Simulation summary

Task: estimate the DFT (PBEsol) result for K2Ca2BiAs (P4mm) (-0.75% biaxial strain in the (001) plane) (remark: doubtful).
Answer: orientationally averaged electronic relative permittivity ε_r,∞ 6.585 and directionally averaged long-wavelength refractive index 2.566

Q: What does r²SCAN+D3(BJ)-ATM give for ScSb2S4Br (C2/m)?
A: The orientationally averaged electronic relative permittivity ε_r,∞ is 8.243 and the directionally averaged long-wavelength refractive index is 2.871.

Q: What does N12 give for Cs2KNaOI2 (Immm, no. 71) ((001) in-plane biaxial strain of -1.2%)?
A: The orientationally averaged electronic relative permittivity ε_r,∞ is 3.136 and the directionally averaged long-wavelength refractive index is 1.771.

Q: What does DFT (PBEsol) give for HfPbO4 (I41/a)?
A: The orientationally averaged electronic relative permittivity ε_r,∞ is 6.832 and the directionally averaged long-wavelength refractive index is 2.614.

Q: What does DFT (PBEsol) give for RbKLiAs (P2_1/m, no. 11) (remark: doubtful)?
A: The orientationally averaged electronic relative permittivity ε_r,∞ is 6.540 and the directionally averaged long-wavelength refractive index is 2.557.

Q: What does r²SCAN+D3(BJ)-ATM give for RbCdYF6 (P312)?
A: The orientationally averaged electronic relative permittivity ε_r,∞ is 1.971, the directionally averaged long-wavelength refractive index is 1.404 and the signed birefringence (n_ε − n_ω) is -0.059.

Q: What does r²SCAN+D3(BJ)-ATM give for MgBiS2Br (C2/m, no. 12)?
A: The orientationally averaged electronic relative permittivity ε_r,∞ is 6.339 and the directionally averaged long-wavelength refractive index is 2.518.

Q: What does DFT (PBEsol) give for Li2BeSi (F-43m, no. 216) (remark: doubtful)?
A: The orientationally averaged electronic relative permittivity ε_r,∞ is 18.45 and the directionally averaged long-wavelength refractive index is 4.295.

Q: What does r²SCAN+D3(BJ)-ATM give for Sc3CuO6 (P-1, no. 2) ((010) in-plane biaxial strain of +3%) (remark: doubtful)?
A: The orientationally averaged electronic relative permittivity ε_r,∞ is 6.065 and the directionally averaged long-wavelength refractive index is 2.463.

Q: What does r²SCAN+D4 give for Zn2Si2P3As (C2, no. 5)?
A: The orientationally averaged electronic relative permittivity ε_r,∞ is 9.842 and the directionally averaged long-wavelength refractive index is 3.137.

Task: estimate the r2SCAN meta-GGA result for Na2In3Br5 (C2/m, no. 12).
Answer: orientationally averaged electronic relative permittivity ε_r,∞ 4.532 and directionally averaged long-wavelength refractive index 2.129

Q: What does DFT (PBEsol) give for dirubidium selenide (Rb2Se) (Fdd2, no. 43)?
A: The orientationally averaged electronic relative permittivity ε_r,∞ is 3.711, the directionally averaged long-wavelength refractive index is 1.926 and the min. optical phonon freq. at Γ (imag. as negative) is 16.88 cm^-1.

Q: What does r²SCAN+D3(BJ)-ATM give for ScAlSe2O6F2 (Pm, no. 6)?
A: The orientationally averaged electronic relative permittivity ε_r,∞ is 3.159 and the directionally averaged long-wavelength refractive index is 1.777.

Q: What does r²SCAN+D3(BJ) give for Mg2In2O5 (R3m, no. 160)?
A: The orientationally averaged electronic relative permittivity ε_r,∞ is 3.661, the directionally averaged long-wavelength refractive index is 1.913 and the signed birefringence (n_ε − n_ω) is -0.060.

Task: estimate the DFT (PBEsol) result for Au2ZnSiS2Se2 (C2, no. 5) (remark: doubtful).
Answer: orientationally averaged electronic relative permittivity ε_r,∞ 9.689 and directionally averaged long-wavelength refractive index 3.113

Q: What does r²SCAN+D3(BJ)-ATM give for NaAg4Cl5 (I4/mmm, no. 139)?
A: The orientationally averaged electronic relative permittivity ε_r,∞ is 4.048, the directionally averaged long-wavelength refractive index is 2.012 and the signed birefringence (n_ε − n_ω) is -0.027.